Calculated properties

crystal & space group & functional & remark & mixing energy relative to MgTe and MgS in the F-43m structure [meV atom⁻¹] \\
\hline
Mg2STe & #115 & vdW-DF2 & - & 58.43 \\
Mg3STe2 & #9 & r²SCAN+D4 & doubtful: it includes the strain energy of another functional's geometry & 25.30 \\